DFT results

- ZnPbTe2 in P-4m2: r2SCAN (remark: doubtful: the cell and its end members may not have kept one structure) alloy formation enthalpy from the F-43m parent compounds ZnTe and PbTe 71.49 meV/atom
- ZnPb3Te4 in P-43m: PBEsol (remark: doubtful: the cell and its end members may not have kept one structure) alloy formation enthalpy from the F-43m parent compounds ZnTe and PbTe 46.61 meV/atom